First-principles data

SiSn (Fmmm, No. 69), (010) plane strained biaxially by -3.6% by GGA-PBEsol → volume 27.2 Å³/atom
MoRu2Al (Fm-3m, No. 225) by r²SCAN → volume 14.1 Å³/atom